DFT results

* rhombohedral bismuth selenide (R3̄m, No. 166): rev-vdW-DF2 density 7.47 g/cm³, energy above competing phases -68 meV/atom; vs measured: density 7.7 g/cm³ (293 K)
* Ba2CuO2(BO3) (C2/m): r2SCAN density 4.82 g/cm³, energy above competing phases 40 meV/atom, cohesive energy 5.52 eV/atom
* GaGeF₇ (P2₁/c, No. 14): r2SCAN+rVV10 density 4.52 g/cm³, energy above competing phases 15 meV/atom, cohesive energy 4.20 eV/atom
* KAl2SbO6 (C2/m): r2SCAN density 4.25 g/cm³, energy above competing phases 17 meV/atom, cohesive energy 5.29 eV/atom